Computed values

At the HSE06@PBE level, Ge3N16Si9 [#1] ((100) biaxial strain, ε = -0.5%) shows a theoretical band gap of 5.37 eV.
According to PW91, CdS2Zn [#12] (with the lattice vectors of CuZnS2) (remark: doubtful: the gap is so narrow that the bands may be crossed or inverted) has a theoretical band gap of 0.06 eV.
According to DFT (PBEsol), CsRbPb2Br6 [P4/mmm] has a theoretical band gap of 1.44 eV.
According to DFT (PBEsol), CdMg2Se6Zn3 [#156] has a theoretical band gap of 1.06 eV.
At the PBE0@PBE level, K6O7Si2 [#14] (P = 4 GPa) shows a theoretical band gap of 6.54 eV.
According to GW (G₀W₀@PBE), MgO [#225] has a theoretical band gap of 6.90 eV. Experiment gives it a band gap of 7.7 eV (rock salt).
According to RPBE, AgIrMoW [#25] has a theoretical band gap of 0.00 eV.
At the DFT (PBE) level, CrHf4N5 [#87] ((001) plane strained biaxially by -3%, remaining dimensions unchanged) shows a theoretical band gap of 0.00 eV.